First-principles data

O at the (10-12)[1-210] symmetric tilt grain boundary in hcp Ru, interstitial, 1.46 solute atoms per nm² / PBEsol + Landauer transport (remark: the same calculation in r2SCAN missed its lab check on pure metals' clean boundaries) / specific resistance added to the clean boundary's 0.013 fΩ m² / specific resistance 0.556 fΩ m² / mean electron reflection probability 49.1 % / Landauer conductance per area 0.8826 ×10¹⁵ S/m²
W solute at the Cu Σ5(210)[001] STGB (fcc), substituting for Cu, 7.0 solute atoms per nm² / PBEsol + Landauer transport (remark: the same calculation in r2SCAN missed its lab check on pure metals' clean boundaries; may not be converged) / specific resistance added to the clean boundary's 0.926 fΩ m² / specific resistance 1.06 fΩ m² / mean electron reflection probability 55.3 % / Landauer conductance per area 0.5191 ×10¹⁵ S/m²
B at the Σ3 (111)[1-10] STGB in bcc Mo, interstitial, 2.91 solute atoms per nm² / PBEsol + Landauer transport (remark: the same calculation in r2SCAN missed its lab check on pure metals' clean boundaries) / specific resistance added to the clean boundary's 0.006 fΩ m² / specific resistance 0.775 fΩ m² / mean electron reflection probability 49.3 % / Landauer conductance per area 0.6355 ×10¹⁵ S/m²